zincite (ZnO), copper–tin complex (CuZn–SnZn), charge +2, spin 1/2, about C1 symmetry, nucleus: Cu with 4 O at 1.89 to 2.30 Å, part of the defect and with the most spin / DFT-HSE06 (remark: transition-metal guests' couplings missed their lab check; much of the isotropic part may be the PAW potential's error; the orbital term is left out, and may be large) / ⁶³Cu isotropic hyperfine constant -247 MHz